[r2SCAN+rVV10 shifted to the HSE06 gap] K3ICl2 in P-3m1: absorption threshold for vertical transitions at α = 1 μm⁻¹ = 5.03 eV, calculated blueshift of the absorption onset from the bandgap = 0.25 eV, absorption threshold for vertical transitions at α = 10 μm⁻¹ = 6.29 eV, α_dir(589 nm) = 0.00 per μm, maximum theoretical PV efficiency for a 0.5-micrometer-thick absorber (direct absorption only) = 0.0 %
[r2SCAN shifted to the HSE06 gap] RbKNa2Li12Si4O16 in I4/m: absorption threshold for vertical transitions at α = 1 μm⁻¹ = 7.35 eV, calculated blueshift of the absorption onset from the bandgap = 0.67 eV, absorption threshold for vertical transitions at α = 10 μm⁻¹ = 7.88 eV, α_dir(589 nm) = 0.00 per μm, maximum theoretical PV efficiency for a 0.5-micrometer-thick absorber (direct absorption only) = 0.0 %
[r2SCAN+rVV10 shifted to the HSE06 gap] CaSb2F12 in P-1: absorption threshold for vertical transitions at α = 1 μm⁻¹ = 7.54 eV, calculated blueshift of the absorption onset from the bandgap = 0.07 eV, absorption threshold for vertical transitions at α = 10 μm⁻¹ = 8.02 eV, α_dir(589 nm) = 0.00 per μm, maximum theoretical PV efficiency for a 0.5-micrometer-thick absorber (direct absorption only) = 0.0 %
[r2SCAN shifted to the HSE06 gap] SrY2O4 in Cmcm: absorption threshold for vertical transitions at α = 1 μm⁻¹ = 5.08 eV, calculated blueshift of the absorption onset from the bandgap = 0.38 eV, absorption threshold for vertical transitions at α = 10 μm⁻¹ = 5.99 eV, α_dir(589 nm) = 0.00 per μm, maximum theoretical PV efficiency for a 0.5-micrometer-thick absorber (direct absorption only) = 0.0 %
[r2SCAN shifted to the HSE06 gap] Na2ZnSiO4 in Pna21: absorption threshold for vertical transitions at α = 1 μm⁻¹ = 5.62 eV, calculated blueshift of the absorption onset from the bandgap = 0.55 eV, absorption threshold for vertical transitions at α = 10 μm⁻¹ = 6.26 eV, α_dir(589 nm) = 0.00 per μm, maximum theoretical PV efficiency for a 0.5-micrometer-thick absorber (direct absorption only) = 0.0 %
[r2SCAN shifted to the HSE06 gap] CsAgPbF6 in P312: absorption threshold for vertical transitions at α = 1 μm⁻¹ = 3.30 eV, calculated blueshift of the absorption onset from the bandgap = 0.20 eV, absorption threshold for vertical transitions at α = 10 μm⁻¹ = 6.40 eV, α_dir(589 nm) = 0.00 per μm, maximum theoretical PV efficiency for a 0.5-micrometer-thick absorber (direct absorption only) = 2.3 %
[r2SCAN shifted to the HSE06 gap] GdInTeO6 in P312: absorption threshold for vertical transitions at α = 1 μm⁻¹ = 4.89 eV, calculated blueshift of the absorption onset from the bandgap = 0.34 eV, absorption threshold for vertical transitions at α = 10 μm⁻¹ = 5.65 eV, α_dir(589 nm) = 0.00 per μm, maximum theoretical PV efficiency for a 0.5-micrometer-thick absorber (direct absorption only) = 0.0 %
[r2SCAN shifted to the HSE06 gap] Pm3AuO6 in P-1 (remark: 4f levels left out): absorption threshold for vertical transitions at α = 1 μm⁻¹ = 3.70 eV, calculated blueshift of the absorption onset from the bandgap = 0.25 eV, absorption threshold for vertical transitions at α = 10 μm⁻¹ = 4.21 eV, α_dir(589 nm) = 0.00 per μm, maximum theoretical PV efficiency for a 0.5-micrometer-thick absorber (direct absorption only) = 0.7 %
[r2SCAN shifted to the HSE06 gap] CsGdMo2O8 in P2/c: absorption threshold for vertical transitions at α = 1 μm⁻¹ = 5.30 eV, calculated blueshift of the absorption onset from the bandgap = 0.24 eV, absorption threshold for vertical transitions at α = 10 μm⁻¹ = 5.47 eV, α_dir(589 nm) = 0.00 per μm, maximum theoretical PV efficiency for a 0.5-micrometer-thick absorber (direct absorption only) = 0.0 %
[r2SCAN shifted to the HSE06 gap + spin-orbit coupling] BaPb2Cl6 in P-31m: absorption threshold for vertical transitions at α = 1 μm⁻¹ = 4.24 eV, calculated blueshift of the absorption onset from the bandgap = 0.34 eV, absorption threshold for vertical transitions at α = 10 μm⁻¹ = 4.46 eV, α_dir(589 nm) = 0.00 per μm, maximum theoretical PV efficiency for a 0.5-micrometer-thick absorber (direct absorption only) = 0.0 %
[r2SCAN shifted to the HSE06 gap] Cu2S2O7 in C2/c: absorption threshold for vertical transitions at α = 1 μm⁻¹ = 4.39 eV, calculated blueshift of the absorption onset from the bandgap = 0.62 eV, absorption threshold for vertical transitions at α = 10 μm⁻¹ = 5.06 eV, α_dir(589 nm) = 0.00 per μm, maximum theoretical PV efficiency for a 0.5-micrometer-thick absorber (direct absorption only) = 0.0 %
[r2SCAN shifted to the HSE06 gap + spin-orbit coupling] LiTlGa2Cl8 in R-3: absorption threshold for vertical transitions at α = 1 μm⁻¹ = 5.96 eV, calculated blueshift of the absorption onset from the bandgap = 0.03 eV, absorption threshold for vertical transitions at α = 10 μm⁻¹ = 5.96 eV, α_dir(589 nm) = 0.00 per μm, maximum theoretical PV efficiency for a 0.5-micrometer-thick absorber (direct absorption only) = 0.0 %
[r2SCAN+U+rVV10 shifted to the HSE06 gap] Mg5MnCl12 in C2/m: absorption threshold for vertical transitions at α = 1 μm⁻¹ = 6.41 eV, calculated blueshift of the absorption onset from the bandgap = 0.83 eV, absorption threshold for vertical transitions at α = 10 μm⁻¹ = 7.28 eV, α_dir(589 nm) = 0.00 per μm, maximum theoretical PV efficiency for a 0.5-micrometer-thick absorber (direct absorption only) = 0.0 %
[r2SCAN shifted to the HSE06 gap] BaSrNb4O12 in P4/mmm: absorption threshold for vertical transitions at α = 1 μm⁻¹ = 3.22 eV, calculated blueshift of the absorption onset from the bandgap = 0.46 eV, absorption threshold for vertical transitions at α = 10 μm⁻¹ = 3.69 eV, α_dir(589 nm) = 0.00 per μm, maximum theoretical PV efficiency for a 0.5-micrometer-thick absorber (direct absorption only) = 3.8 %
[r2SCAN+U+rVV10 shifted to the HSE06 gap] FeRu2(CO)6Cl6·8H2O in P-1: absorption threshold for vertical transitions at α = 1 μm⁻¹ = 4.45 eV, calculated blueshift of the absorption onset from the bandgap = 1.68 eV, absorption threshold for vertical transitions at α = 10 μm⁻¹ = 4.60 eV, α_dir(589 nm) = 0.00 per μm, maximum theoretical PV efficiency for a 0.5-micrometer-thick absorber (direct absorption only) = 0.3 %
[r2SCAN shifted to the HSE06 gap] SrCu2F8 in I422: absorption threshold for vertical transitions at α = 1 μm⁻¹ = 4.12 eV, calculated blueshift of the absorption onset from the bandgap = 0.15 eV, absorption threshold for vertical transitions at α = 10 μm⁻¹ = 4.24 eV, α_dir(589 nm) = 0.00 per μm, maximum theoretical PV efficiency for a 0.5-micrometer-thick absorber (direct absorption only) = 0.0 %